When monoclinic Y2Al3S6 (C2) is calculated with DFT (PBEsol) (remark: doubtful: the cell and its end members may not have kept one structure), the enthalpy of mixing ΔH_mix from the C2/m end members Al5S6 and Y5S6 is 99.66 meV per atom.
We ran HSE06 hybrid DFT on monoclinic Y3Al2S6 (C2/m) (remark: doubtful: it includes the strain energy of another functional's geometry) and found that its enthalpy of mixing ΔH_mix from the C2/m end members Al5S6 and Y5S6 is 129.3 meV per atom.